Simulation summary

| Formula | Space group | System | Method | Remark | Result |
|---|---|---|---|---|---|
| TaN | P-6m2 | interstitial Co diffusion | PBEsol on r2SCAN geometries | not checked against measurements | migration energy for three-dimensional diffusion 4.33 eV; transition-state solution energy of Co, highest saddle, vs. elemental bulk Co 10.63 eV |
| amorphous In-Zn oxide (In:Zn = 1:1) | - | Zn atom (bonded to 4 O at 1.91 to 2.03 Å) (the 2nd highest in coupling of 3 such), defect-free, quenched sample 1 | LAK on r2SCAN geometries | such values missed their lab check; a learned potential made the glass | nuclear quadrupole coupling constant C_Q of ⁶⁷Zn 11.5 MHz |